According to HSE, the (010) surface of PdAuAg4 [C2/m] (4.1 Å film) (remark: doubtful) has a density of states within about 0.2 eV of the Fermi level of 0.245 states/eV per atom.
According to HISS, a (010)-oriented slab of barium silver nitride (Ba4Ag2N) (about 12 Å thick (on the ordered crystal's own axes)) has a density of states within about 0.2 eV of the Fermi level of 0.735 states/eV per atom.
At the GGA-PBEsol level, the Mg-Sc-Ir compound MgSc5Ir4 [P4/mmm] shows a density of states within about 0.2 eV of the Fermi level of 0.356 states/eV per atom.
At the GGA-PBEsol level, radium tungsten fluoride (RaWF6) [R-3m] (remark: doubtful: it relaxed to a cell whose proportions differ from the given one's by over 8%) shows a density of states within about 0.2 eV of the Fermi level of 2.038 states/eV per atom, a shear modulus (Hill average) of 16.19 GPa, a Young's modulus (Hill average) of 43.97 GPa, an elastic constant C11 of 79.15 GPa, an elastic constant C12 of 39.15 GPa and an elastic constant C13 of 34.93 GPa.
According to HISS, the (1 0 0) surface plane of rhodium iridium telluride (RhIr2Te6) [C2/m] (10.0 Å film) has a density of states within about 0.2 eV of the Fermi level of 0.396 states/eV per atom.
At the GGA-PBEsol level, Al3Cu2CoZrHf2 [Amm2] shows a density of states within about 0.2 eV of the Fermi level of 0.724 states/eV per atom.
At the HSE level, AsTe2(0001) [P-3m1] (10.9 Å film) shows a density of states within about 0.2 eV of the Fermi level of 0.863 states/eV per atom.
At the r2SCAN+rVV10 level, HfMoO4 [Cmmm] shows a density of states within about 0.2 eV of the Fermi level of 0.236 states/eV per atom, a spin polarisation near the Fermi level of 100 % and a largest spin moment on one atom of 1.339 μB.
At the GGA-PBEsol level, the (10-11) surface of MgFe6Ge6 [P6/mmm] (7.5 Å film) shows a density of states within about 0.2 eV of the Fermi level of 0.772 states/eV per atom, a spin polarisation near the Fermi level of -26.34 % and a largest spin moment on one atom of 1.869 μB.
According to GGA-PBEsol, the (1 0 0) surface plane of Zr-Al compound Zr2Al3 [Fdd2] (4.8 Å film) has a density of states within about 0.2 eV of the Fermi level of 0.952 states/eV per atom.
At the r2SCAN+rVV10 level, the (0001) surface plane of Sc-Pd-Al compound Sc4Pd2Al [R-3m] (7.3 Å film) shows a density of states within about 0.2 eV of the Fermi level of 0.767 states/eV per atom.
According to optB88-vdW, a two-dimensional (2D) nanosheet of Ta2CSb2 [R-3m] (1 layer) has a density of states within about 0.2 eV of the Fermi level of 0.434 states/eV per atom.
At the optPBE-vdW level, the (0 1 0) surface plane of calcium nickel phosphide (CaNi2P4) [Fddd] (9.2 Å film) shows a density of states within about 0.2 eV of the Fermi level of 0.460 states/eV per atom.
According to GGA-PBEsol, the Hf-Zr-Rh compound Hf3ZrRh2 [P4/mmm] has a density of states within about 0.2 eV of the Fermi level of 0.784 states/eV per atom, a shear modulus (Hill average) of 55.60 GPa, a Young's modulus (Hill average) of 148.4 GPa, an elastic constant C11 of 222.3 GPa, an elastic constant C12 of 138.3 GPa and an elastic constant C13 of 110.5 GPa.
According to sX-LDA, BaPdP [P-6m2] has a density of states within about 0.2 eV of the Fermi level of 0.285 states/eV per atom and a mean Fermi velocity of 8.256 10⁵ m/s.
According to GGA-PBEsol, Au3InSb2 [I4/mmm] has a density of states within about 0.2 eV of the Fermi level of 0.425 states/eV per atom.
At the LDA level, the Sr-Mg-Au compound Sr2MgAu [P4/mmm] shows a density of states within about 0.2 eV of the Fermi level of 0.781 states/eV per atom.
According to GGA-PBEsol, the (1 0 0) surface plane of iron cobalt germanide (Fe2Co5Ge) [Pbam] (7.3 Å film) has a density of states within about 0.2 eV of the Fermi level of 0.984 states/eV per atom, a spin polarisation near the Fermi level of -38.77 % and a largest spin moment on one atom of 2.917 μB.
At the HSE level, the (0 1 0) surface plane of Sr-Pt-Zn compound Sr2PtZn [Amm2] (8.9 Å film) (remark: doubtful) shows a density of states within about 0.2 eV of the Fermi level of 0.371 states/eV per atom.
At the LDA level, ScCr2Ga4 [I4/mmm] shows a density of states within about 0.2 eV of the Fermi level of 0.618 states/eV per atom, a spin polarisation near the Fermi level of 3.15 % and a largest spin moment on one atom of 0.343 μB.
At the optPBE-vdW level, the (0 0 1) surface plane of La-Fe-Al compound LaFeAl4 [Pmma] (13.8 Å film) shows a density of states within about 0.2 eV of the Fermi level of 0.683 states/eV per atom.
According to GGA-PBEsol, the (0 0 1) surface plane of Ti-Pd-Zn compound Ti4Pd4Zn [I4/mmm] (7.6 Å film) has a density of states within about 0.2 eV of the Fermi level of 1.166 states/eV per atom.
At the r²SCAN level, the (1 1 0) surface plane of Fe-Co-Pd compound Fe3Co2Pd [P4/mmm] (7.7 Å film) shows a density of states within about 0.2 eV of the Fermi level of 0.538 states/eV per atom, a spin polarisation near the Fermi level of -56.24 % and a largest spin moment on one atom of 3.267 μB.
At the HSE level, the (11-20) surface of Ru5RhPt2 [P3m1] (4.1 Å film) shows a density of states within about 0.2 eV of the Fermi level of 0.946 states/eV per atom.
According to r²SCAN, the (1 0 0) surface plane of Cr-Co compound Cr8Co [I4/mmm] (8.4 Å film) (remark: doubtful) has a density of states within about 0.2 eV of the Fermi level of 0.813 states/eV per atom, a spin polarisation near the Fermi level of 57.14 % and a largest spin moment on one atom of 3.320 μB.
At the HISS+SOC level, the (001) surface of Sc4BBi2 [I4/mmm] (15.0 Å film) shows a density of states within about 0.2 eV of the Fermi level of 0.623 states/eV per atom.
According to GGA-PBEsol, the Ir-Co-Ag compound Ir2Co3Ag [P3m1] has a density of states within about 0.2 eV of the Fermi level of 1.121 states/eV per atom, a spin polarisation near the Fermi level of -9.30 %, a shear modulus (Hill average) of 97.61 GPa, a Young's modulus (Hill average) of 256.9 GPa, an elastic constant C11 of 438.5 GPa and an elastic constant C12 of 190.7 GPa.
According to GGA-PBEsol, Hf8Al [I4/mmm] has a density of states within about 0.2 eV of the Fermi level of 0.946 states/eV per atom, a shear modulus (Hill average) of 54.94 GPa, a Young's modulus (Hill average) of 141.7 GPa, an elastic constant C11 of 190.7 GPa, an elastic constant C12 of 65.03 GPa and an elastic constant C13 of 86.23 GPa.
According to HSE, the (010) surface of InSn3Bi [P21/m] (8.0 Å film) (remark: doubtful: the cells may differ in a second way, such as a distortion that only some of them made, so their differences needn't come from the stated change) has a density of states within about 0.2 eV of the Fermi level of 0.304 states/eV per atom.
According to r2SCAN+D3(BJ)-ATM, the Ti-Ta-Nb compound Ti2Ta4Nb [P-1] has a density of states within about 0.2 eV of the Fermi level of 1.313 states/eV per atom.
At the BLYP level, the (10-11) surface of V4C3 [R-3m] (12.5 Å film) shows a density of states within about 0.2 eV of the Fermi level of 0.578 states/eV per atom.
At the GGA-PBEsol level, the Hf-Pd-Ga compound Hf6PdGa2 [P-62m] shows a density of states within about 0.2 eV of the Fermi level of 0.914 states/eV per atom.